DFT results

| formula | symmetry | functional | result |
|---|---|---|---|
| lanthanum cobalt silicide La<sub>3</sub>Co<sub>2</sub>Si<sub>4</sub> | C2/m | DFT-r2SCAN | number of electrons in occupied 5d states per La atom 2.3; La 5d-band center vs. E<sub>F</sub> (occupied states) -2.45 eV; number of electrons in occupied 4f states per La atom 0.2; La 4f-band center vs. E<sub>F</sub> (occupied states) -1.66 eV; number of electrons in occupied 3d states per Co atom 7.9; Co 3d-band center vs. E<sub>F</sub> (occupied states) -1.97 eV |
| C<sub>12</sub>H<sub>17</sub>N<sub>3</sub>O<sub>3</sub> | P-1 | r2SCAN+rVV10 | number of electrons in occupied 2p states per C atom 2.8; DOS-weighted average of E − E<sub>VBM</sub> over occupied C 2p states -5.09 eV; number of electrons in occupied 1s states per H atom 0.7; DOS-weighted average of E − E<sub>VBM</sub> over occupied H 1s states -5.53 eV; number of electrons in occupied 2p states per O atom 4.5; DOS-weighted average of E − E<sub>VBM</sub> over occupied O 2p states -3.56 eV |
| LaRhCuGaSn | P4/nmm | DFT-r2SCAN | number of electrons in occupied 5d states per La atom 2.1; La 5d-band center vs. E<sub>F</sub> (occupied states) -2.46 eV; number of electrons in occupied 4f states per La atom 0.2; La 4f-band center vs. E<sub>F</sub> (occupied states) -1.73 eV; number of electrons in occupied 4d states per Rh atom 8.4; Rh 4d-band center vs. E<sub>F</sub> (occupied states) -2.42 eV |
| lanthanum nickel rhodium silicide LaNiRhSi<sub>2</sub> | I-4m2 | DFT-r2SCAN | number of electrons in occupied 5d states per La atom 2.3; La 5d-band center vs. E<sub>F</sub> (occupied states) -2.85 eV; number of electrons in occupied 4f states per La atom 0.2; La 4f-band center vs. E<sub>F</sub> (occupied states) -2.23 eV; number of electrons in occupied 3d states per Ni atom 8.8; Ni 3d-band center vs. E<sub>F</sub> (occupied states) -2.45 eV |
| Tl(HF)2(AsF6)F2 | P21/c | r2SCAN+rVV10 | number of electrons in occupied 4p states per As atom 0.9; DOS-weighted average of E − E<sub>VBM</sub> over occupied As 4p states -4.85 eV; number of electrons in occupied 1s states per H atom 0.3; DOS-weighted average of E − E<sub>VBM</sub> over occupied H 1s states -6.01 eV; number of electrons in occupied 2p states per F atom 5.5; DOS-weighted average of E − E<sub>VBM</sub> over occupied F 2p states -2.01 eV |
| tetragonal Cu2ZnTiS4 | #121 | DFT-r2SCAN | number of electrons in occupied 3d states per Cu atom 9.7; DOS-weighted average of E − E<sub>VBM</sub> over occupied Cu 3d states -1.77 eV; number of electrons in occupied 3d states per Zn atom 10; DOS-weighted average of E − E<sub>VBM</sub> over occupied Zn 3d states -7.06 eV; number of electrons in occupied 3d states per Ti atom 2.6; DOS-weighted average of E − E<sub>VBM</sub> over occupied Ti 3d states -2.71 eV |
| intermetallic Mg<sub>3</sub>Au<sub>8</sub> | C2/m | DFT-r2SCAN | number of electrons in occupied 5d states per Au atom 9.8; Au 5d-band center vs. E<sub>F</sub> (occupied states) -4.75 eV |
| intermetallic LiGdPtSn | F-43m | DFT-r2SCAN | number of electrons in occupied 5d states per Gd atom 2.5; DOS-weighted average of E − E<sub>VBM</sub> over occupied Gd 5d states -2.44 eV; number of electrons in occupied 4f states per Gd atom 7.0; DOS-weighted average of E − E<sub>VBM</sub> over occupied Gd 4f states -5.05 eV; number of electrons in occupied 5d states per Pt atom 9.0; DOS-weighted average of E − E<sub>VBM</sub> over occupied Pt 5d states -3.41 eV |